First-principles data

Q: What does DD-PBE0 on HSE06 geometries give for the vacancy-Si pair (Va_B–Si_B) in c-boron nitride (charge -1, spin 1/2, about Cs symmetry, nucleus: B with 4 N at 1.52 to 1.59 Å, 1.52 Å from the atom with the most spin)?
A: The isotropic ¹¹B hyperfine coupling constant is -19.6 MHz, the b(¹¹B) (A∥ = a + 2b) is 3.05 MHz, the ¹¹B quadrupolar coupling constant C_Q is 0.49 MHz and the spin-up minus spin-down electron count in the atom's Voronoi cell is -0.007 electrons.